Computed values

amorphous Si3N4, P on N's site, mean over sites | HSE (remark: this method failed its lab check in oxides; a learned potential made the glass) | E(1+/0) - E_VBM: 1.09 eV | E_CBM - E(1+/0): 3.12 eV
amorphous TiO2, Cd on Ti's site, mean over sites | HSE (remark: this method failed its lab check; a learned potential made the glass; the carrier often lies away from the defect) | E(0/1-) - E_VBM: 2.44 eV | E_CBM - E(0/1-): 1.80 eV | E(1-/2-) - E_VBM: 1.35 eV | E_CBM - E(1-/2-): 2.89 eV
amorphous HfO2, Au on Hf's site, mean over sites | HSE (remark: this method failed its lab check; a learned potential made the glass) | E(1-/3-) - E_VBM: 2.79 eV | E_CBM - E(1-/3-): 2.82 eV
non-crystalline Ta2O5, Mg at an interstitial site, mean over sites | HSE (remark: this method failed its lab check; a learned potential made the glass; the carrier often lies away from the defect) | E(2+/1+) - E_VBM: 4.32 eV | E_CBM - E(2+/1+): 0.57 eV | E(1+/0) - E_VBM: 4.39 eV | E_CBM - E(1+/0): 0.50 eV | E(2+/0) - E_VBM: 4.35 eV | E_CBM - E(2+/0): 0.53 eV